We ran r2SCAN on r2SCAN+rVV10 geometries on a substrate-free brookite-type TiO2 film ((100) orientation, 6 cation layers) (indices w.r.t. 9.2×5.4×5.1 Å cell, O swapped for 2 F on both sides, 1× per side per 28 Å²) (remark: not checked against measurements; these methods wrongly put other TiO2 phases below rutile) and found that its energy relative to the bulk rutile (P42/mnm) phase and free HF and H2O at 0 K is 6.4 meV per cation and its E_rel of the parent bulk (ref. bulk rutile, P42/mnm) is -28.7 meV per cation.